First-principles data

reaction RuCl4* → RuCl3* + Cl* on Ru/Si-terminated CsCl-type RuSi(110) / harmonic transition-state theory on r²SCAN+rVV10//rev-vdW-DF2 (remark: the same calculation in rev-vdW-DF2 missed its lab check on barriers; may be bound too weakly, as this method favours another spin; further bonds break past the saddle) / log10 k<sub>fwd</sub> (s⁻¹) at 200 °C 9.6 / log10 k<sub>fwd</sub> (s⁻¹) at 300 °C 10.3 / log10 k<sub>fwd</sub> (s⁻¹) at 400 °C 10.7 / log10 of the reverse rate coefficient in s⁻¹ per surface site at 300 °C, for unit coverages of the reacting species 10.3 / log10 of the reactive sticking coefficient at 300 °C 0.0
half-reaction [Fe(OH)<sub>2</sub>(H<sub>2</sub>O)<sub>4</sub>]⁺(aq) + H⁺(aq) + e⁻ → [Fe(OH)(H<sub>2</sub>O)<sub>5</sub>]⁺(aq) / r²SCAN-D4/SMD//B3LYP-D4 with no outer waters (remark: the same calculation in ωB97M-V/SMD missed its lab check; the method's mean absolute error on like measurements is 0.26 V) / standard half-cell reduction potential versus SHE 0.28 V
amorphous SiO<sub>2</sub> surface with an OH density of 4.1 nm⁻², reaction O-H* + Hf(NMe2)4 → O-Hf(NMe2)3* + HNMe2 (Hf(NMe2)4 = tetrakis(dimethylamido)hafnium) at a full inhibitor layer of HCOOH (bound by HCOOH + OH* → CHO2* + H2O; 4.1 per nm²), less one molecule per cell,, A = 1.45 nm² per cell / r²SCAN+rVV10 (remark: not checked against measurements; one patch of a glass that a learned potential made; the slab has a lower form) / energy change of reaction from isolated reactants to adsorbed products -2.19 eV / overall energy change of reaction from isolated reactants to isolated products -1.61 eV
isolated neutral Mg–Ru diatomic system, lowest electronic state found, positive when Ru carries the partial positive charge / scalar-relativistic r²SCAN / μ(R = 1.8 Å) -0.35 D / μ(R = 2 Å) -0.68 D / μ(R = 2.2 Å) -0.91 D / μ(R = 2.4 Å) -0.24 D
the reaction CH2CNCH2* → CH2N* + CH2C* on Al-terminated θ-CuAl2(001) / RPBE//rev-vdW-DF2 (remark: not checked against measurements; the surface itself rearranges) / ΔE<sub>rxn</sub> (species adsorbed separately) 0.00 eV
interstitial F in amorphous In-Ga-Zn oxide (In:Ga:Zn = 5:1:3), at a site where it rests at charge -1 as a fluoride ion, with F bonded to Ga at 2.01 Å, In at 2.24 Å, Zn at 2.44 Å, Fermi level at the conduction band minimum, against ½F2 / HISS (remark: a learned potential made the glass; not checked against measurements; one site in one model) / formation energy of the defect in the -1 charge state -3.67 eV
aqueous [Sc(HO2)(H2O)5]²⁺, distorted pentagonal bipyramidal, singlet, ligand bound by 1 O and 1 OH, protonated at coordinated O; ligand, in any protonation state: peroxide / ωB97M-V/SMD//B3LYP-D4 with no outer waters / IAO charge on Sc 1.46 e / sum of IAO partial charges over the atoms of the HO<sub>2</sub> ligand -0.45 e / mean net charge per inner-sphere water molecule in the intrinsic atomic orbital basis 0.20 e / net atomic charge of the most positive H from IAO population analysis 0.447 e
cubic In<sub>2</sub>O<sub>3</sub> (space group Ia-3) in which F replaces 2.08% of the O atoms (9.5×10²⁰ cm⁻³), periodic dopants in charge state q = 0, undoped lattice parameters from r2SCAN, w/o SOC / LAK on r²SCAN geometries (remark: not checked against measurements) / Fermi level referenced to the CBM in the charged, jellium-compensated undoped cell with as many conduction electrons 1.174 eV